| Crystal | Space group | Case | Theory | Result |
|---|---|---|---|---|
| CrB-type CaSi | Cmcm | -0.8% biaxial strain in the (001) plane | GGA-PBEsol | density of states within about 0.2 eV of the Fermi level 0.456 states/eV per atom; mean Fermi velocity 3.728 10⁵ m/s; Drude plasma energy (mean over directions) 2.971 eV; resistivity times mean free path, ρλ (mean over directions) 25.07 10⁻¹⁶ Ω m²; energy relative to the unstrained cell 1.100 meV/atom; mean in-plane stress, positive in tension -0.976 GPa |
| titanium dicarbide | P6/mmm, no. 191 | on the lattice of TiB2 | WC | density of states within about 0.2 eV of the Fermi level 0.404 states/eV per atom; mean Fermi velocity 6.561 10⁵ m/s |